First-principles data

[ωB97M-V/SMD//B3LYP-D4] first transition state in the aqueous cleavage of the Si-N bond of Si(OH)3-N(SiH3)2 (a cluster model of silicon nitride) by NH2OH (by its O), 3 further explicit waters, etchant at 1 mol/L, associative path; at this point: Si-O forms: Si-N Wiberg bond order (bond to the leaving group) = 0.72, IAO charge on the central Si atom = 1.84 e, leaving-nitrogen IAO charge = -1.34 e, forming-bond Si–O Wiberg index = 0.20
[ωB97M-V/SMD//B3LYP-D4] first activated complex in the rupture of the Si-N bond of the SiCN model cluster Si(NH2)3-N(CH3)2 by H2O in aqueous medium, 3 further explicit waters, in pure water, associative path; at this point: Si-O forms: Si-N Wiberg bond order (bond to the leaving group) = 0.47, IAO charge on the central Si atom = 1.72 e, leaving-nitrogen IAO charge = -0.48 e, forming-bond Si–O Wiberg index = 0.14
[ωB97M-V/SMD//B3LYP-D4] second intermediate in the aqueous cleavage of the Si-N bond of Si(SiH3)(NH2)2-NHSiH3 (a cluster model of silicon-rich nitride) by F⁻, 3 further explicit waters, etchant at 1 mol/L, associative path; at this point: adduct: Si-N Wiberg bond order (bond to the leaving group) = 0.40, IAO charge on the central Si atom = 1.44 e, leaving-nitrogen IAO charge = -0.97 e, WBI(Si–F, new bond) = 0.46
[ωB97M-V/SMD//B3LYP-D4] third transition state in the aqueous cleavage of the Si-N bond of SiH(NH2)2-NHSiH3 (a cluster model of hydrogen-rich nitride or polysilazane) by water, 3 further explicit waters, in pure water, associative path; at this point: H transfer: Si-N Wiberg bond order (bond to the leaving group) = 0.39, IAO charge on the central Si atom = 1.51 e, leaving-nitrogen IAO charge = -0.95 e
[ωB97M-V/SMD//B3LYP-D4] first intermediate in the aqueous cleavage of the Si-N bond of Si(OH)3-N(SiH3)2 (a cluster model of silicon nitride) by F⁻, 3 further explicit waters, etchant at 1 mol/L, associative path; at this point: adduct: Si-N Wiberg bond order (bond to the leaving group) = 0.68, IAO charge on the central Si atom = 1.86 e, leaving-nitrogen IAO charge = -1.33 e, WBI(Si–F, new bond) = 0.45
[ωB97M-V/SMD//B3LYP-D4] third transition state in the aqueous cleavage of the Si-N bond of Si(NHSiH3)3-NH2 (a cluster model of silicon nitride) by HF with H3PO4, 3 further explicit waters, etchant at 1 mol/L, its parts already together, associative path; at this point: Si-F forms and 2 H transfers: Si-N Wiberg bond order (bond to the leaving group) = 0.45, IAO charge on the central Si atom = 1.73 e, leaving-nitrogen IAO charge = -0.74 e, forming-bond Si–F Wiberg index = 0.09
[ωB97M-V/SMD//B3LYP-D4] fifth transition state in the aqueous cleavage of the Si-N bond of SiF3-NHSiH3 (a cluster model of silicon nitride) by water (helped by ethylenediamine), 3 further explicit waters, etchant at 1 mol/L, associative path; at this point: Si-N breaks: Si-N Wiberg bond order (bond to the leaving group) = 0.23, IAO charge on the central Si atom = 1.98 e, leaving-nitrogen IAO charge = -0.97 e
[ωB97M-V/SMD//B3LYP-D4] third transition state in the aqueous cleavage of the Si-N bond of Si(OSiH3)2(OH)-NHSiH3 (a cluster model of silicon oxynitride) by F⁻, 3 further explicit waters, etchant at 1 mol/L, associative path; at this point: H transfer: Si-N Wiberg bond order (bond to the leaving group) = 0.38, IAO charge on the central Si atom = 1.87 e, leaving-nitrogen IAO charge = -0.95 e